First-principles data

| compound | symmetry | method | result |
|---|---|---|---|
| TiAl2Ca3Si3O13F2 | P-1 | r2SCAN meta-GGA | theoretical band gap 3.66 eV |
| Ba2SiSe5 | Cm | r2SCAN+rVV10 | nearest neighbours (Si–Se) 2.25 Å; nearest neighbours (Se–Se) 2.37 Å; nearest neighbours (Ba–Se) 3.33 Å |
| VLiO2F2 | P21/m | r2SCAN meta-GGA | mean Bader charge (Li) 0.93 e; mean Bader charge (V) 2.39 e; mean Bader charge (O) -0.92 e; mean Bader charge (F) -0.74 e |
| Cu2MgYGe2 | P-3m1 | r2SCAN meta-GGA | quadrupole coupling size (Ge) 37.3 MHz; highest NQR line (Ge) 6.22 MHz |